1. Cd5Se4Te (space group R3m, #160), (11-20)-plane biaxial strain: +0.5%: DFT-HSE06 out-of-plane strain ε⊥ for the (11-20) orientation -0.488 %
2. FeNiSi (space group P63/mmc, #194): DFT-r2SCAN magnetic moment per atom 0.88 μB per atom
3. BeHg3Se3Te (space group Amm2, #38): DFT-PBEsol cell volume per atom 27.0 Å³ per atom
4. In2SnS (space group Cm): DFT-r2SCAN ρ_calc 4.921 g/cm3, mean nearest-neighbour (NN) spacing 2.695 angstrom